Calculated properties

r2SCAN+rVV10 gives strontium calcium telluride (Sr2CaTe3) (Immm) a rms displacement along one axis at 298 K (Sr) of 0.107 Å, a rms displacement along one axis at 298 K (Ca) of 0.115 Å and a rms displacement along one axis at 298 K (Te) of 0.104 Å.